Calculated properties

Zr5Si3 on an AlSb (110) substrate by r²SCAN => interfacial energy γ 0.96 J/m^2
W5Si3 (101)/Ti2AlC (0001) stack by r2SCAN+rVV10 => interface separation energy 4.63 J/m^2, minimum interfacial distance 2.47 Å, work function of the film minus that of the substrate 0.00 eV
SrMg (100)/PtSb (10-10) stack by r2SCAN+rVV10 => interface separation energy 1.94 J/m^2, minimum interfacial distance 2.60 Å, work function of the film minus that of the substrate -1.24 eV
AuSn (10-11)/MoP (10-10) stack by r2SCAN+rVV10 => interface separation energy 1.68 J/m^2, minimum interfacial distance 2.47 Å, work function of the film minus that of the substrate -1.08 eV